Calculated properties

1. TiNb₂Mo₄Al intermetallic (R3̄m), (101̄0) surface plane, 6.5 Å film: r²SCAN surface energy 2.68 J/m2